crystal	case	functional	remark	result
amorphous 5:1:6 indium-gallium-zinc oxide	In atom (bonded to 6 O; 3.64 Å from the defect) at interstitial H (charge +1; as a hydroxyl; nearest metals Zn at 2.4 Å, Zn at 2.6 Å, In at 2.7 Å, In at 2.9 Å and Zn at 3.0 Å)	r²SCAN	such values missed their lab check, which had only other elements; a learned potential made the glass	¹¹⁵In quadrupolar coupling constant C_Q 132 MHz; quadrupolar asymmetry parameter η_Q 0.33
H-covered Si(001)-2×1, strained by +1.5% in its plane	reaction SiH4(g) + H* → SiH3* + H2(g) (exchange with a surface group; the molecule's Si atom gives one of its own H atoms to the leaving group, and takes the surface's) at a surface Si atom, 2.44 nm² cell	transition-state theory on r2SCAN+rVV10	not checked against measurements	base-10 logarithm of the per-site rate (s⁻¹, per free site) of barrier crossing from the gas at 1 Torr and 400 °C -11.2; base-10 logarithm of the per-site rate (s⁻¹, per free site) of barrier crossing from the gas at 1 Torr and 600 °C -7.3; base-10 logarithm of the per-site rate (s⁻¹, per free site) of barrier crossing from the gas at 1 Torr and 800 °C -4.8; base-10 logarithm of the per-site rate (s⁻¹, per free site) of barrier crossing from the gas at 1 Torr and 1000 °C -3.1
the 180° domain wall on (10-10) in wurtzite Zn0.833Cd0.167O	the zigzag inversion boundary IDB*, one random arrangement of 216 sites	LDA on r2SCAN+rVV10 geometries	not checked against measurements	domain wall formation energy (DWE) 168 mJ/m²; average activation energy per unit wall area for moving a flat domain wall by one step 252 mJ/m²
gaseous AlCl3⁻	doublet, anion of: aluminium trichloride	ωB97X-D3(BJ)	-	distance from central Al to ligand Cl 2.191 Å; angle between two Al–Cl bonds 108 °
amorphous TiO₂ surface bearing 4.1 OH groups per nm²	reaction C4H9S* + H* → BuSH at a full inhibitor layer of butanethiol (bound by BuSH + OH* → C4H9S* + H2O; 2.7 per nm²), 1.46 nm² cell	transition-state theory on optB88-vdW//r2SCAN+rVV10	r2SCAN+rVV10 missed its lab check on layers' densities and losses; one patch of a glass that a learned potential made; the reference surface relaxed to a lower form	Arrhenius activation energy of the gaseous product's desorption step, 250 °C 0.99 eV; log10(k_des/s⁻¹) of the gaseous product at 250 °C 8.1
hydroxylated α-Al2O3(0001), with 15.3 bridging OH per nm²	reaction O-H* + B2H6 → O-B2H5* + H2 (first ligand exchange), 1.37 nm² cell	ωB97M-V//r2SCAN+rVV10	r2SCAN+rVV10 missed its lab check on barriers; a lower path may exist; other bonds change too	activation barrier from an intermediate 2.31 eV; TS energy vs. separated reactants 1.61 eV; reverse barrier from the adsorbed products 0.69 eV; overall barrier height, largest energy difference between any state and a later, higher one, counting desorption 2.31 eV
D022 VNi₃	-	RPBE	not checked against measurements	ballistic conductance per unit area across the (001) plane 0.612 ×10¹⁵ S/m²; ballistic conductance per unit area across the (100) plane 0.588 ×10¹⁵ S/m²; ballistic conductance per unit area across the (110) plane 0.626 ×10¹⁵ S/m²; ballistic conductance per unit area across the (101) plane 0.589 ×10¹⁵ S/m²; ballistic conductance per unit area across the (111) plane 0.625 ×10¹⁵ S/m²; ⟨G/A⟩ in the ballistic limit, averaged over all plane normals 0.612 ×10¹⁵ S/m²
hydrolytic Si–N scission by liquid H2O in a Si(NHSiH₃)(OH)₂-NHSiH₃ cluster representing silicon nitride	3 further explicit waters, in pure water, associative path	ωB97M-V/SMD//B3LYP-D4	this method missed its lab check	relative electronic energy of the product complex (separated reactants set to zero) -65.4 kJ/mol
bixbyite In₂O₃	Al_In–C_O center, charge +2, on the In site with 6 O at 2.13 to 2.23 Å, atom: Al with 3 O at 1.77 to 1.78 Å, 1 C at 1.91 Å and 2 In at 2.85 to 2.87 Å, part of the defect	r2SCAN ΔSCF	such values missed their lab check, which had only other elements	Al 2p XPS chemical shift vs. Al on the In site (q = 0) -0.03 eV; initial-state contribution to the Al 2p core-level shift relative to substitutional Al on the In site in charge state 0 0.18 eV; final-state relaxation contribution to the Al 2p BE shift (reference: Al on the In sublattice at charge 0) -0.21 eV
electron-attachment-induced cleavage of vapor-phase CH₂BrI into neutral CH₂I and the atomic bromine anion	-	ωB97M-V//ωB97X-D3(BJ)	not checked against measurements	thermochemical threshold at 0 K -0.54 eV
glassy AlOF	reaction Al(CO)* + CO(g) → Al(CO)2* at a top Al atom (originally bonded to 4 F and 2 O), in a rebuilt form of the surface, 1.39 nm² cell	RPBE//r2SCAN+rVV10	not checked against measurements; a state may be metastable; one site of one small amorphous model	reaction energy of ligand uptake 2.03 eV
vacancy of S beside a vacancy of S in the same plane in free-standing monolayer MoSSe (Janus 2H)	-	HSE06	the same atoms are lower as another defect; a charge is only barely stable; such values missed their lab check	ε(+/0) − E_v 0.08 eV; E_c − ε(+/0) 2.03 eV; charge-state transition energy E(+1/0) on the absolute vacuum scale -5.99 eV
Ru	vacancy-mediated Ni diffusion on the Ru sublattice, path: the lowest for long-range travel	PBEsol	a rival form or path lies close; this method missed its lab check	activation energy for migration under hydrostatic strain, volume change -1.5% 2.171 eV; activation energy for migration under hydrostatic strain, volume change +1.5% 2.062 eV; activation energy for migration under -2% biaxial strain in the (001) plane 2.156 eV; activation energy for migration under +2% biaxial strain in the (001) plane 1.994 eV; migration energy at -1% strain under uniaxial stress along [100], most favorable orientation 2.094 eV; migration energy at +1% strain under uniaxial stress along [100], most favorable orientation 2.092 eV
pseudomorphic W on Mg(0001)	-	r2SCAN+rVV10	-	lower in-plane principal strain of the pseudomorphic layer, reference its own bcc (110) (tensile +) 0.5 %; higher principal in-plane strain of the film from lattice mismatch, relative to its own bcc (110) (tensile > 0) 23.1 %; lattice mismatch strain of the film against fcc (111) at the same volume per atom (positive if the film is stretched) 12.8 %
isolated neutral K–Fe diatomic system	lowest electronic state found	scalar-relativistic r2SCAN	-	HOMO eigenvalue at an interatomic distance of 0.5 Å -2.09 eV; HOMO eigenvalue at an interatomic distance of 0.6 Å -3.83 eV; HOMO eigenvalue at an interatomic distance of 0.7 Å -4.03 eV; HOMO eigenvalue at an interatomic distance of 0.8 Å -4.38 eV; HOMO eigenvalue at an interatomic distance of 0.9 Å -5.75 eV; HOMO eigenvalue at an interatomic distance of 1 Å -5.30 eV
substitutional C on the Te site in freestanding 2H-MoTe₂ monolayer	-	dielectric-dependent range-separated hybrid r2SCAN	a charge is only barely stable; such values missed their lab check	ε(+/0) − E_v 0.07 eV; E_c − ε(+/0) 1.83 eV; charge-state transition energy E(+1/0) on the absolute vacuum scale -5.33 eV
tetragonal (P42/nmc) Hf0.5Zr0.5O2 with Te on 3.12% of the cation sites	stress-free, one quasi-random Zr16Hf15TeO64 cell	r²SCAN	the same calculation in r2SCAN+rVV10 missed its lab check	energy difference from the polar Pca2_1 phase, E − E(Pca2_1) 62.7 meV per formula unit
Nb(110) with 0.8×10¹⁴ cm⁻² Br adsorbed on the terrace	etch step *NbBr + *Br → NbBr2(g) (the Nb is an adatom, and takes Br from the terrace), 1.23 nm² cell	r2SCAN+rVV10	not checked against measurements; the open-shell product is less sure	E_rxn to the isolated products 5.85 eV; ΔE_des of the gaseous product 5.81 eV
In-Zn-O in the amorphous phase (In:Zn at. ratio 1:2)	O atom (neighbours Zn at 1.91 Å (which has 3 O), Zn at 1.92 Å (4 O), Zn at 2.05 Å (4 O), In at 2.13 Å (6 O); 2.56 Å from the defect) at an O vacancy holding one H (charge +1; as H on metal; the missing O was bonded to 2 In and 2 Zn; nearest metals Zn at 1.9 Å, In at 2.1 Å, In at 2.3 Å, Zn at 2.9 Å and Zn at 3.5 Å)	LAK on r2SCAN geometries	such values missed their lab check; a learned potential made the glass; the sign means little, as η is near 1	¹⁷O C_Q -1.99 MHz; quadrupolar asymmetry parameter η_Q 0.96
hydrolytic Si–N scission by liquid H2O in a Si(NH₂)₂F-NHSiH₃ cluster representing silicon nitride	4 further explicit waters, in pure water, associative path	ωB97M-V/C-PCM//B3LYP-D4	this method missed its lab check	Gibbs free energy of the fourth intermediate (adduct) relative to the separated reactants at 25 °C 39.9 kJ/mol; free energy of intermediate 5 (adduct) at 25 °C with respect to the separated reactants 25.7 kJ/mol; relative free energy of TS6 (Si-N scission, 25 °C, isolated reactants = 0) 33.2 kJ/mol; G(product complex) − G(separated reactants) at 25 °C -54.1 kJ/mol
the gas-phase dissociative electron attachment e⁻ + B(CF3)Cl2 → B(CF3)Cl + Cl⁻	-	r2SCAN-D4//ωB97X-D3(BJ)	not checked against measurements	thermochemical threshold at 0 K 1.55 eV
ZnO	point defect Ca_Zn, neutral, 1e20 defects/cm³, averaged over directions	HSE06 (partly with r2SCAN force constants) + T-matrix and Boltzmann transport	the same calculation in r2SCAN missed its lab check	lattice thermal conductivity κ_L at 300 K in the mass-only approximation for defect scattering 52.0 W m⁻¹ K⁻¹; LTC at 300 K with the defect modelled solely by changes in interatomic force constants 42.4 W m⁻¹ K⁻¹
rutile TiO₂ supercell (16 formula units) containing 1 oxygen vacancy and 2 Al substituting for Ti	lowest arrangement found, (001) film at -1% biaxial strain, space group Fmm2, the ideal rutile cell's axes a ≤ b	PBEsol on r2SCAN+rVV10 geometries	this method missed its lab check; the rutile cell can't hold a distortion that may lower it	ε_∞ along a 6.31; ε_∞ (E ∥ b) 6.31; optical permittivity ε_∞ along c 7.67
isolated neutral Li–V diatomic system	lowest electronic state found, relative to the separate atoms	scalar-relativistic Hartree-Fock	not checked against measurements	potential energy of interaction with the atoms 2.2 Å apart 0.770 eV